{"compound": "Hf3Se7TeZr", "space_group": "P3m1, no. 156", "system": "Cl at the Se position (site 5 of 7), 1 in 21", "method": "MS0", "average DOS within approximately ±0.4 eV of the Fermi level [states/eV per atom]": 0.254}
{"compound": "Mg7Sc", "space_group": "I4/mmm, no. 139", "method": "HSE", "average DOS within approximately ±0.4 eV of the Fermi level [states/eV per atom]": 0.440}
{"compound": "GaMg3Zn8", "space_group": "Cm, no. 8", "method": "r2SCAN+D3(BJ)-ATM", "average DOS within approximately ±0.4 eV of the Fermi level [states/eV per atom]": 0.261}
{"compound": "AgAs3La2Rh4", "space_group": "P-4m2, no. 115", "method": "HSE", "average DOS within approximately ±0.4 eV of the Fermi level [states/eV per atom]": 0.353}